DFT results

[DFT-r2SCAN] MgB12C2 (Imma), (101) surface, ending in MgC2 over 4 B, from the bulk band edges: electron affinity = 1.6 eV
[r²SCAN+rVV10 with HSE06 band edges] Ba4Bi2O (I4mm), Te on Bi's site, site 2a at 0 0 0.53: transition level ε(+/0) measured down from the CBM = 0.01 eV
[DFT-r2SCAN] Ce3Tl5 (Cmcm), (110) surface, ending in half a plane of Tl over Ce: local moment on the cerium atoms nearest the surface = 1.21 Bohr magnetons
[r²SCAN+rVV10] Cu2SiTe3 (Imm2, No. 44): shortest Si–Te bond length = 2.51 angstrom, shortest Cu–Te bond length = 2.53 angstrom
[DFT-r2SCAN] Ba2CuO6H6 (P2_1/c, No. 14), (010) facet, terminated by H over half a plane of O4H2 and BaH: local moment on the copper atoms nearest the surface = 0.67 Bohr magnetons
[DFT-HSE06] alpha-Si3N4, Zn incorporated on the Si sublattice (ZnSi), site 6c at 0.09 0.83 0.29 (remark: further charges may be stable): full width at half maximum of the emission band at room temperature for electron capture at charge -1 = 0.70 eV
[PBE0] InGaZnO4 (P2/m), Hf on In's site next to interstitial F, an ordered alloy (remark: Hf_In–F_i(+2) can rearrange into a lower defect; Hf_In–F_i can rearrange into a lower defect; F_i(+1) can rearrange into a lower defect; F_i can rearrange into a lower defect): pairing energy (Hf_In (q = +1) + F_i (q = +1) → (Hf_In-F_i) (q = +2), > 0 is attractive) = 0.01 eV
[DFT-HSE06] InAg2BS4 (I-4, No. 82), (110) facet, terminated by S over AgIn, from the bulk band edges: valence band maximum below the vacuum level = 6.2 eV